Be1 Co2 Fe1 (Fm-3m, cubic) by MACE-MPA-0 (machine-learned potential) => V/N 10 Å³/atom